## Al₅N₂P₂Sb (R3m), +0.75% uniaxial strain parallel to [11-20]
HSE12s results
remark: doubtful
N(E) within ~0.2 eV of EF: 0.154 states/eV per atom

## Cd₄HgSeTe₄ (I-4), +2.4% [110] uniaxial strain, lateral dimensions fixed
PBEsol results
strain energy: 3.595 meV/atom
axial stress under uniaxial loading (tensile positive): 1.438 GPa